Calculated properties

Calculations on a defect pair of a calcium-for-aluminum substitution and a hydrogen interstitial defect in corundum (Al2O3) (charge -1, spin 1/2, about C1 symmetry, nucleus: O with 3 Al at 1.81 to 1.93 Å, 1 H at 1.98 Å and 1 Ca at 2.08 Å, 1.98 Å from the atom with the most spin) with DD-PBE0 on HSE06 geometries (remark: this charge is never the stable one) yield an isotropic hyperfine parameter a for ¹⁷O of -53.2 MHz, a uniaxial hyperfine constant b of the oxygen-17 nucleus (A∥ = a + 2b) of -9.43 MHz, a ¹⁷O quadrupole coupling constant of 3.67 MHz and a Voronoi atomic spin population ρ of 0.052 electrons.

With r2SCAN on HSE06 geometries, we obtain for an osmium-for-tin substitution in rutile SnO2 (P4_2/mnm, #136) (charge +1, spin 3/2, about D2h symmetry, nucleus: O with 1 Os at 1.96 Å and 2 Sn at 2.11 to 2.13 Å, 1.96 Å from the atom with the most spin, mean of 4 alike) (remark: in a test radical the isotropic part was over 25% off the all-electron value) an isotropic hyperfine parameter a for ¹⁷O of -6.43 MHz and a uniaxial hyperfine constant b of the oxygen-17 nucleus (A∥ = a + 2b) of -4.53 MHz.

With DD-PBE0 on HSE06 geometries, we obtain for a defect pair of a gallium-for-magnesium substitution and a magnesium monovacancy in Mg1 O1 (charge +2, spin 3/2, about C2v symmetry, nucleus: O with 5 Mg at 2.13 to 2.23 Å, with the most spin, mean of 2 alike) an isotropic hyperfine parameter a for ¹⁷O of -17.1 MHz, a uniaxial hyperfine constant b of the oxygen-17 nucleus (A∥ = a + 2b) of -40.1 MHz, a ¹⁷O quadrupole coupling constant of -15.2 MHz and a Voronoi atomic spin population ρ of 0.814 electrons.

With HSE06, we obtain for a defect pair of a silicon-for-lanthanum substitution and a zirconium-for-lanthanum substitution in A-type La2O3 (charge +1, spin 1/2, about Cs symmetry, nucleus: O with 1 Zr at 2.04 Å and 3 La at 2.42 to 2.47 Å, 2.04 Å from the atom with the most spin, mean of 2 alike) (remark: this charge is never the stable one) an isotropic hyperfine parameter a for ¹⁷O of -2.97 MHz, a uniaxial hyperfine constant b of the oxygen-17 nucleus (A∥ = a + 2b) of -4.53 MHz, a ¹⁷O quadrupole coupling constant of -0.57 MHz, a ηQ of 0.35, a Voronoi atomic spin population ρ of 0.060 electrons and a p contribution to the site's PAW-sphere spin magnetisation of 0.014 electrons.

Calculations on a niobium-for-hafnium substitution in baddeleyite-type HfO2 (charge 0, spin 1/2, about C1 symmetry, nucleus: O with 1 Nb at 2.00 Å and 2 Hf at 2.07 to 2.13 Å, 2.0 Å from the atom with the most spin) with PBEsol on HSE06 geometries yield an isotropic hyperfine parameter a for ¹⁷O of 4.32 MHz, a uniaxial hyperfine constant b of the oxygen-17 nucleus (A∥ = a + 2b) of -3.37 MHz and a Voronoi atomic spin population ρ of 0.028 electrons.

Calculations on a defect pair of an aluminum-for-yttrium substitution and a zirconium-for-yttrium substitution in cubic Y2O3 (charge 0, spin 1/2, on the Y site with 6 O at a mean 2.28 Å and the Y site with 6 O at a mean 2.28 Å, about C1 symmetry, nucleus: O with 1 Al at 1.83 Å and 3 Y at 2.40 to 2.46 Å, 2.42 Å from the atom with the most spin) with HSE06 yield an isotropic hyperfine parameter a for ¹⁷O of -21.2 MHz, a uniaxial hyperfine constant b of the oxygen-17 nucleus (A∥ = a + 2b) of -1.87 MHz, a ¹⁷O quadrupole coupling constant of -2.32 MHz, a ηQ of 0.35, a Voronoi atomic spin population ρ of 0.047 electrons and a net s-electron spin within the atom's projector augmented-wave sphere of 0.002 electrons.

Calculations on a defect pair of a nitrogen-for-oxygen substitution and a tin-for-gallium substitution in monoclinic Ga2O3 (charge +1, spin 1/2, on the Ga site with 6 O at a mean 2.00 Å and the O site with 3 Ga at a mean 1.87 Å, about Cs symmetry, nucleus: O with 3 Ga at 1.84 to 1.97 Å, 2.91 Å from the atom with the most spin) with PBEsol on HSE06 geometries yield an isotropic hyperfine parameter a for ¹⁷O of -4.49 MHz, a uniaxial hyperfine constant b of the oxygen-17 nucleus (A∥ = a + 2b) of -8.09 MHz, a ¹⁷O quadrupole coupling constant of 5.58 MHz and a Voronoi atomic spin population ρ of 0.049 electrons.

With PBEsol on HSE06 geometries, we obtain for La on Hf's site next to Ta on Hf's site in HfZrO4 (Pc) (polar orthorhombic phase, Hf and Zr in alternate (001) planes, charge -1, spin 1/2, about C1 symmetry, nucleus: O with 1 Ta at 2.09 Å, 2 Zr at 2.13 to 2.26 Å and 1 Hf at 2.27 Å, 2.09 Å from the atom with the most spin) an isotropic hyperfine parameter a for ¹⁷O of 2.03 MHz, a uniaxial hyperfine constant b of the oxygen-17 nucleus (A∥ = a + 2b) of -1.95 MHz, a ¹⁷O quadrupole coupling constant of -1.57 MHz and a Voronoi atomic spin population ρ of 0.022 electrons.

Calculations on Ru on Zr's site in monoclinic ZrO2 (P21/c) (charge 0, spin 1, about C1 symmetry, nucleus: O with 1 Ru at 1.89 Å and 2 Zr at 2.11 to 2.21 Å, 1.89 Å from the atom with the most spin) with HSE06 yield an isotropic hyperfine parameter a for ¹⁷O of -6.26 MHz, a uniaxial hyperfine constant b of the oxygen-17 nucleus (A∥ = a + 2b) of 7.54 MHz, a ¹⁷O quadrupole coupling constant of -4.00 MHz, a ηQ of 0.28, a Voronoi atomic spin population ρ of 0.167 electrons and a net s-electron spin within the atom's projector augmented-wave sphere of 0.002 electrons.

Calculations on Al on Ti's site next to F on O's site in anatase TiO2 (I41/amd) (charge +1, spin 1/2, about C1 symmetry, nucleus: O with 1 Al at 1.84 Å and 2 Ti at 1.90 to 1.98 Å, 2.65 Å from the atom with the most spin) with r2SCAN on HSE06 geometries (remark: a lower, rearranged state exists; in a test radical the isotropic part was over 25% off the all-electron value) yield an isotropic hyperfine parameter a for ¹⁷O of -12.1 MHz and a uniaxial hyperfine constant b of the oxygen-17 nucleus (A∥ = a + 2b) of -9.18 MHz.

With PBEsol on HSE06 geometries, we obtain for a defect pair of a sulfur-for-oxygen substitution and a zirconium-for-silicon substitution in quartz (SiO2) (P3_221, #154) (charge -1, spin 1/2, about C1 symmetry, nucleus: O with 2 Si at 1.61 to 1.62 Å, 3.49 Å from the atom with the most spin) an isotropic hyperfine parameter a for ¹⁷O of -18.6 MHz, a uniaxial hyperfine constant b of the oxygen-17 nucleus (A∥ = a + 2b) of -0.62 MHz, a ¹⁷O quadrupole coupling constant of -5.21 MHz and a Voronoi atomic spin population ρ of 0.028 electrons.

Calculations on a defect pair of a lithium-for-zinc substitution and a magnesium-for-zinc substitution in O1 Zn1 (charge 0, spin 1/2, about Cs symmetry, nucleus: O with 4 Zn at 1.95 to 1.99 Å, 3.05 Å from the atom with the most spin, mean of 2 alike) with DD-PBE0 on HSE06 geometries yield an isotropic hyperfine parameter a for ¹⁷O of -3.62 MHz, a uniaxial hyperfine constant b of the oxygen-17 nucleus (A∥ = a + 2b) of -8.34 MHz, a ¹⁷O quadrupole coupling constant of -1.00 MHz and a Voronoi atomic spin population ρ of 0.046 electrons.

With HSE06, we obtain for a defect pair of a gallium-for-germanium substitution and a silicon-for-germanium substitution in rutile GeO2 (charge 0, spin 1/2, about Cs symmetry, nucleus: O with 3 Ge at 1.86 to 1.92 Å, 2.6 Å from the atom with the most spin, mean of 2 alike) an isotropic hyperfine parameter a for ¹⁷O of -2.00 MHz, a uniaxial hyperfine constant b of the oxygen-17 nucleus (A∥ = a + 2b) of -4.35 MHz, a ¹⁷O quadrupole coupling constant of 7.68 MHz, a ηQ of 0.05, a Voronoi atomic spin population ρ of 0.021 electrons and a p contribution to the site's PAW-sphere spin magnetisation of 0.019 electrons.

With r2SCAN on HSE06 geometries, we obtain for interstitial H next to interstitial H in ZrSiO4 (I41/amd) (charge +1, spin 1/2, about C1 symmetry, nucleus: O with 1 Si at 1.62 Å and 2 Zr at 2.22 to 2.25 Å, 2.25 Å from the atom with the most spin) (remark: this charge is never the stable one; in a test radical the isotropic part was over 25% off the all-electron value) an isotropic hyperfine parameter a for ¹⁷O of 1.48 MHz and a uniaxial hyperfine constant b of the oxygen-17 nucleus (A∥ = a + 2b) of -1.26 MHz.

With r2SCAN on HSE06 geometries, we obtain for a defect pair of a boron-for-silicon substitution and nitrogen on the oxygen site in sinoite (Si2N2O) (charge 0, spin 1, about C1 symmetry, nucleus: O with 2 Si at 1.62 to 1.63 Å, 4.86 Å from the atom with the most spin) (remark: in a test radical the isotropic part was over 25% off the all-electron value) an isotropic hyperfine parameter a for ¹⁷O of -2.61 MHz and a uniaxial hyperfine constant b of the oxygen-17 nucleus (A∥ = a + 2b) of -0.51 MHz.